Simulation summary

| Crystal | Symmetry | Functional | ρ × λ (directional average) [10⁻¹⁶ Ω m²] | Basal-plane ρλ [10⁻¹⁶ Ω m²] | ρλ figure of merit for c-axis transport [10⁻¹⁶ Ω m²] | Poisson's ratio (Voigt–Reuss–Hill average) | Polycrystalline longitudinal sound velocity [km s⁻¹] | Transverse acoustic velocity vT in polycrystalline form [km s⁻¹] |
|---|---|---|---|---|---|---|---|---|
| Nb1 Pd1 Rh2 | P4/mmm, tetragonal | PBEsol | 9.629 | 9.108 | 10.87 | 0.284 | 6.154 | 3.381 |